Simulation summary

| Crystal | Space group | Theory | Heat of formation [eV atom⁻¹] |
|---|---|---|---|
| KAg2SbSe4 | I-42m | MACE-MPA-0 (machine-learned potential) | -0.38 |